DFT results

Within DFT-PBEsol, a substitutional S impurity at the Cl site (site 2 of 2) in rhombohedral RbCl in R3m, no. 160 (1 in 14) (remark: doubtful: two programs disagree under PBEsol) is found to have a highest spin moment of any atom of 0.803 Bohr magnetons.

F substituting for N (next to 4 Hf and 2 W) in HfW3N2 in P4mm (1 in 8) was studied in DFT-r2SCAN, where its substitution energy E_sub equals 0.9 eV.

Within r2SCAN+rVV10, monoclinic CoPdAs6 in C2/m, no. 12 (remark: doubtful) is found to have a density of states within about 0.4 eV of the Fermi energy of 0.387 states/eV per atom.

A neutral missing P atom in a sheet of CaPS3 (40-atom cell, from the pure elements) was studied in DFT-HSE06 (remark: doubtful: it includes the strain energy of another functional's geometry), where its E_form equals 4.3 eV.

Within DFT-PBEsol, tetragonal Ru4CoNi3Al8 in I4/mmm, no. 139 is found to have a V/N of 12 A^3/atom.

A substitutional H impurity at the O site (6-fold site) in A-type Y2O3 (3.7% H) was studied in DFT-r2SCAN, where its cell length a equals 3.665 angstrom, its lattice parameter c equals 5.855 angstrom, its average bond length at the dopant site (6 nearest neighbors) equals 2.610 angstrom and its volume change per atom equals 0.652 %.

LaSbP2 in Cm was studied in SevenNet-0 (machine-learned potential), where its ΔEf equals -0.8 eV atom⁻¹.

The (001) surface of monoclinic Mn3Co2 in C2/c, no. 15 (11.7 Å film) was studied in DFT-PBEsol (remark: doubtful), where its magnetic moment equals 0.6 μB per atom.